DFT results

HSE06@PBE gives Ba₂ZnMoO₆ (Fm3̄m) (P = 8 GPa) a theoretical lowest direct band-gap energy E_dir of 4.187 eV. DFT (PBE) gives Sr2PbSn3O9 (P4/mmm) (at 4 GPa) a unit-cell edge length a of 4.081 Å, a unit cell dimension c of 12.24 Å, a volumetric mass density of 7.188 g/cc, a mean nearest-neighbor separation of 2.206 Å and an avg. NN distance at the Sn site (6 neighbors) of 2.041 Å.